Computed values

PBE predicts that Ti3Zn (space group Pm-3m) (remark: doubtful) has a mean carrier speed at the Fermi energy of 1.834 10⁵ m/s.